At the r2SCAN+rVV10 level, BiO4N(100) surface (space group P2_1/c, No. 14) shows a semilocal electron affinity of 4.56 eV and a semilocal ionisation energy of 7.67 eV.
According to r2SCAN+D4, Hf2GeTe2(0001) surface (space group P-3c1, No. 165) has a surface energy of 0.11 J/m².
According to r²SCAN, the barium silver scandium oxide Ba2AgScO4 (space group P4/mmm, No. 123) has a formation energy of -2.72 eV per atom.
According to r²SCAN, Sr4Ce4O11(O2) (space group Pm) has a bulk modulus of 120 GPa.
At the r2SCAN+rVV10 level, TlPa3O8 (space group R-3m) shows a density of 9.50 g/cm³, an energy above competing phases of 48 meV/atom and a cohesive energy of 7.27 eV/atom.
At the r²SCAN level, AcTh2P3 (space group Immm) shows a volume of 27.0 Å³ per atom.
According to r²SCAN, Li8CdSn4Te3S10 (space group C2) has a net magnetic moment of 0.00 μB per atom.
At the HSE level, the barium titanium oxide Ba3TiO5 (space group I4/mcm, No. 140) shows a volume of 17.6 Å³ per atom.